Computed values

| compound | symmetry | system | theory | calculated electronic band gap [eV] |
|---|---|---|---|---|
| orthorhombic Fe3Ir2PdNi6 | Pmm2, No. 25 | ε_biax = -2.4% in the (001) plane | HSE06 | 0.0 |